Simulation summary

compound	system	method	remark	Cl 2p core-level shift with respect to Cl_Se in the +1 charge state [eV]	initial-state Cl 2p binding-energy shift with respect to the Cl_Se defect with charge +1 [eV]	final-state contribution to the Cl 2p core-level shift relative to Cl on the Se site in charge state +1 [eV]
2H-WSe2	complex of a Cl-for-Se substitution and a P-for-Se substitution, 2H polytype, at the measured lattice, charge 0, atom: Cl with 3 W at 2.47 Å, part of the defect	r2SCAN ΔSCF	such values missed their lab check, which had only other elements	-0.47	-0.47	0.00